First-principles data

Experiment gives Cs3Bi (Fm-3m) a band gap of 0.55 eV (β). When cubic Cs3Bi [Fm-3m, cubic] is calculated with HSE06 with spin-orbit coupling, the energy gap Eg from the HSE06 hybrid functional with spin–orbit interaction is 0.53 eV, the VBM spin splitting (HSE06) is 0.000 meV, the αR (VBM, HSE06) is 0.00 eV Å, the CBM spin splitting (HSE06) is 0.000 meV, the CBM Rashba splitting coefficient calculated with HSE06 is 0.00 eV Å and the valley splitting at the valence band maximum (HSE06) is 0.000 meV.
When monoclinic Sb2Te2S [Pm, monoclinic] is calculated with HSE06 with spin-orbit coupling, the energy gap Eg from the HSE06 hybrid functional with spin–orbit interaction is 0.73 eV, the VBM spin splitting (HSE06) is 97 meV, the CBM spin splitting (HSE06) is 116 meV, the valley splitting at the valence band maximum (HSE06) is 0.000 meV and the difference between the minimum direct gap and the fundamental gap (HSE06+SOC) is 0.05 eV.